Computed values

DFT-HSE06 run on Ba4MgIn (space group P4/mmm) finished: density of electronic states g(E) within roughly 0.4 eV on either side of the Fermi level = 0.839 states/eV per atom
HSE06+D3 run on 4H-silver iodide (space group No. 186) finished: computed band gap = 2.64 eV; vs observed: AgI (phase not stated): band gap = 2.8 eV (direct)
LAK run on AgBGeO4 (space group I-4), (100) surface, 4.9 Å film finished: valence band maximum below the vacuum level = 5.62 eV
DFT-r2SCAN run on hexagonal tungsten disilicide, lithium substitutional on tungsten, 1 out of 9 finished: substitution energy E_sub = 1.35 eV
DFT-HSE06 run on rhombohedral Sc₂SiTe(10-10) (space group No. 166), film 4.5 angstroms in thickness finished: density of electronic states g(E) within roughly 0.2 eV on either side of the Fermi level = 0.407 states/eV per atom
r2SCAN+SOC run on orthorhombic Sr₂PdAuIn₄(010) (space group No. 38), film 11.4 angstroms in thickness (remark: doubtful: it includes the strain energy of another functional's geometry) finished: surface energy = 0.90 J/m^2
DD-RSH-CAM run on monoclinic CdZn₅S₄Se₂ (space group No. 6), neutral sulfur-on-selenium antisite (site 1 of 2), 24 atoms/cell finished: computed widest gap in the density of states around E_F = 3.205 eV, computed gap between the highest occupied and lowest unoccupied levels = 3.205 eV
N12 run on orthorhombic TaPt(110) (space group No. 63), film 10.8 angstroms in thickness (remark: doubtful: it includes the strain energy of another functional's geometry) finished: surface energy = 2.45 J/m^2